Calculated properties

## cubic GaAl3P4 in P-43m, cadmium at the aluminum position, ordered alloy
DD-RSH-CAM results
remark: this method missed its lab check
upper limit of the stable charge-state range: 0.00 e
lowest thermodynamically stable charge state: -1 e

## bare WC(0001), ending in W, ordered monolayer of the carboxylic acid C5H10O2 (R-COOH → RCOO* + ½ H2, R = butyl), 2-molecule cell, 3.9 molecules/nm²
r2SCAN+rVV10 on rev-vdW-DF2 geometries results
remark: not checked against measurements; a carboxylate has bent over, and binds through its carbon too
reaction energy per molecule relative to the uncoated surface and gas-phase molecules (negative = favorable): -2.31 eV

## amorphous In-Zn-O with In:Zn = 1:2, O atom (bonded to 4 Zn; 2.92 Å from the defect) at an O vacancy holding one H (charge -1; as H on metal; the missing O was bonded to 3 In and 2 Zn; nearest metals In at 1.8 Å, Zn at 2.1 Å, In at 2.3 Å, In at 2.8 Å and Zn at 2.9 Å)
r²SCAN results
remark: such values missed their lab check; a learned potential made the glass; it may ionize in a larger cell; metals trap two of the electrons, and in HSE06 such forms are almost never as stable as charge +1
¹⁷O quadrupole coupling constant (C_Q): 2.95 MHz
electric field gradient asymmetry parameter: 0.33

## a shorted capacitor of wurtzite AlN (0001) between V(111) electrodes, 8 cation planes thick, bcc V strained to fit the film, abrupt single-domain model, planes counted from the interface that the polarization points away from
r2SCAN+rVV10 results
remark: not checked against measurements; an electrode reconstructed
LDOS at EF (cation plane 1): 0.0087 per eV per cation
LDOS at EF (cation plane 2): 0.00066 per eV per cation
LDOS at EF (cation plane 3): 7.9e-05 per eV per cation
LDOS at EF (cation plane 4): 1.3e-05 per eV per cation
LDOS at EF (cation plane 5): 5.8e-05 per eV per cation
LDOS at EF (cation plane 6): 0.00046 per eV per cation

## polar orthorhombic (Pca21) Hf0.5Zr0.5O2 with Ti on 12.5% of the cation sites, (001) film at -2% biaxial strain, one quasi-random Hf14Zr14Ti4O64 cell, uniform polarization reversal through the tetragonal structure
r2SCAN+rVV10 results
remark: this method missed its lab check; real films switch at far lower fields
intrinsic coercive field from the maximum slope of the switching path, forward: 16.3 MV/cm
intrinsic coercive field from the maximum slope of the switching path, backward: 15.8 MV/cm

## 0.5 ML O(3-fold hollow)/Mo(110)-(2×1), C atom (in C3H8N; bonded to 3 H and C) of reacted Hf(NEtMe)4 (split into C9H24HfN3 (on Mo and O) and C3H8N (on Mo)), surface concentration Γ = 0.55 nm⁻²
r2SCAN on r2SCAN+rVV10 geometries results
remark: other products may be lower
C Bader charge (ground state): 0.02 e
net Bader charge of the core-ionized carbon atom, core-hole charge included: -1.11 e
increase in the adsorbate's Bader electron population with the core hole (an overestimate of the charge transfer): 0.42

## (001)-oriented polar orthorhombic Hf0.5Zr0.5O2 (space group Pca2_1) between short-circuited (110)-oriented molybdenum electrodes, 8 cation planes thick, ordered alloy, bcc Mo strained to fit the film, abrupt single-domain model, polarization relative to cubic fluorite, Ti replacing the metal in the top electrode's first plane
LDA on r2SCAN+rVV10 geometries results
remark: not checked against measurements; a band edge is near the Fermi level in r2SCAN+rVV10, so carriers may spill into the film; electrons in the film probably pin an interface's barrier; such voltages were far off in lab checks, mostly with the wrong sign
built-in bias from the top-minus-bottom electron barrier difference at zero electric displacement: -0.76 V

## diamond cubic elemental silicon in Fd-3m, gold-antimony pair (Au_Si–Sb_Si), charge +1, spin 1/2, about Cs symmetry, nucleus: Au with 3 Si at 2.41 to 2.42 Å and 1 Sb at 2.61 Å, part of the defect, 2.42 Å from the atom with the most spin
HSE06 results
remark: the ground state is unsure
Voronoi spin population of the atom: 0.172 electrons
s contribution to the site's PAW-sphere spin magnetisation: -0.002 electrons
PAW-sphere p spin population of the atom: 0.087 electrons
d-projected spin magnetization within the atom's PAW sphere: 0.028 electrons

## α-aluminum(III) oxide in R-3c, zinc-zinc pair (Zn_Al–Zn_Al), charge -1, spin 1/2, about C1 symmetry, nucleus: Zn with 6 O at 1.93 to 2.16 Å, part of the defect, 1.96 Å from the atom with the most spin
PBEsol on HSE06 geometries results
remark: HSE06, which gave the structure, may spread the hole too far; the isotropic part lacks core polarization
isotropic part of the zinc-67 hyperfine coupling: -16.5 MHz
⁶⁷Zn anisotropic hyperfine constant b (A∥ = a + 2b): 9.06 MHz

## the reaction Rh(acac)(CO)2* → Rh(CH3C(O)CHC(CH2)O)(CO)2* + H* on Rh(111) precovered with 7.6 CO per nm², 1.57 nm² cell, acac: acetylacetonate
harmonic transition-state theory on RPBE//rev-vdW-DF2 results
remark: the barrier may be far too high, as the path may not begin at the reactant's lowest pose; may be too fast, as any rise to the separated fragments isn't counted
log10 of the probability of reaction per impinging gas molecule at 300 °C, provided the layer does not block it: -30.5

## bare MgO(100), recoil ejection of O from the surface, kick 50° from the outward normal at a random open azimuth to the O atom, which has 5 O-Mg bonds to the surface and is outermost, 1.41 nm² cell at 0 K
r²SCAN results
remark: on a coarse k-mesh that may miss the band edges
calculated bandgap (Eg) of the slab model before recoil momentum is imparted: 4.14 eV

## monoclinic ZrO2 in P21/c, Tc on Zr's site, charge -1, spin 1, about C1 symmetry, nucleus: O with 2 Zr at 2.04 to 2.13 Å and 1 Tc at 2.10 Å, 2.1 Å from the atom with the most spin
HSE06 results
¹⁷O HFC principal value Aii (lowest in magnitude): -2.30 MHz
intermediate-magnitude principal value of the ¹⁷O hyperfine tensor: 3.49 MHz
principal component of A(¹⁷O) with the largest absolute value: 5.50 MHz
core contribution to the ¹⁷O Fermi contact term: 0.94 MHz

## baddeleyite-type hafnium(IV) oxide, lutetium-copper pair (Lu_Hf–Cu_i), lowest formation energy configuration for each q
HSE06 results
remark: not checked against measurements
ε(2+/+) − Ev: 0.86 eV
pressure coefficient of the (+2/+1) transition level relative to the valence band maximum: -5 meV/GPa
pressure coefficient of the (+2/+1) transition level relative to the conduction band, as depth below the CBM: 5 meV/GPa

## cubic boron nitride (BN) in F-43m, copper at the boron position, charge +1, spin 3/2, about Td symmetry, nucleus: N with 4 B at 1.55 to 1.57 Å, 3.97 Å from the atom with the most spin, mean of 12 alike
r2SCAN on HSE06 geometries results
e²Qq/h (¹⁴N): 0.22 MHz
Voronoi spin population of the atom: 0.038 electrons

## cubic Y2O3 in Ia-3, Au on Y's site, on the 24d site with 6 O neighbours at a mean 2.28 Å
DD-RSH-CAM results
remark: spin-orbit coupling matters here, and is left out; less sure for a partly filled d or f shell; the carriers may be the host's own; a charge may not be stable; the host's gap may be too wide
ε(2−/4−) − Ev: 6.29 eV
Ec − ε(2−/4−): 0.79 eV

## wurtzite Al0.67Sc0.33N with 8.33% of the anions replaced by As, zero external stress, single Al32Sc16N44As4 SQS cell, concerted ferroelectric switching via layered hexagonal geometry
HSE06 on r2SCAN+rVV10 geometries results
calculated energy gap (at the transition state): 1.8 eV